First-principles data

formula & symmetry & theory & result & experiment \\
\hline
ramsdellite MnO$_{2}$ & - & r2SCAN+U & density 4.83 g/cm³ & density = 4.83 g/cm³ (ramsdellite, measured specific gravity) \\
tetragonal CaTiO$_{3}$ & #140 & r²SCAN & density 4.04 g/cm³; energy above competing phases 18 meV/atom; cohesive energy 6.48 eV/atom & CaTiO3 (Pnma): density = 3.98 g/cm³ (298 K) \\
Br1 C1 La1 & #12 & r2SCAN+rVV10 & density 5.07 g/cm³; energy above competing phases 24 meV/atom; cohesive energy 5.79 eV/atom; states at Fermi level 0.38 per eV per atom & - \\
Mg$_{3}$Ni$_{2}$O$_{6}$ (magnesium nickel oxide) & #5 & r²SCAN & density 4.52 g/cm³; energy above competing phases 79 meV/atom; cohesive energy 4.92 eV/atom & - \\
LaTiGe3 & P63/mmc & r²SCAN & density 6.58 g/cm³; energy above competing phases -55 meV/atom; cohesive energy 4.83 eV/atom; states at Fermi level 0.25 per eV per atom & - \\
Sr$_{2}$Fe$_{6}$O$_{11}$ (strontium iron oxide) & #1 & r2SCAN+U & density 4.44 g/cm³; energy above competing phases 16 meV/atom & - \\
B1 Nb6 S3 & #182 & LDA & density 7.30 g/cm³; states at Fermi level 0.91 per eV per atom & - \\
CsV2O5 & Pna21 & r2SCAN+U & density 4.17 g/cm³; energy above competing phases 21 meV/atom & CsV2O5 (monoclinic, P21/c): density = 3.87 g/cm³ \\